## Co₂AlSi₂(0001) [P3̄m1]/Ir₂P(111) [Fm3̄m]
r²SCAN+rVV10 results
interface separation energy: 3.96 J/m^2
shortest nearest-neighbor distance across the interface: 2.44 Å
ΔΦ (Co₂AlSi₂ relative to Ir₂P): 0.10 eV